Computed values

1. barium lead zirconium oxide BaPbZr₂O₆ [P4/mmm], -0.8% strain applied along the [001] axis: DFT (PBEsol) a-axis lattice constant 4.171 Å, c-axis lattice parameter 8.256 Å, crystal density 7.201 g/cc, nearest-neighbor distance averaged over all atoms 2.243 Å, shortest center-to-vertex distance in the Zr coordination polyhedron 2.044 Å, maximum first-shell Zr–neighbour separation r_max 2.086 Å
2. PbSn [R-3m], +3% biaxial strain in the (10-10) plane: MACE-MPA-0 (machine-learned potential) atomic volume 30.5 Å^3/atom